Computed values

We ran HSE on the (001) surface of BaBi2Ta2O9 (I4/mmm) (ending in 2 O over Ta, from the bulk band edges) and found that its E$_{vac}$ − E$_{VBM}$ is 7.4 eV.
When a (0001) slab of IrNiF$_6$ (P$\bar{3}$1c) (top layer half a plane of Ni, then 3 F, from the bulk band edges) is calculated with HSE, the E$_{vac}$ − E$_{VBM}$ is 10.3 eV.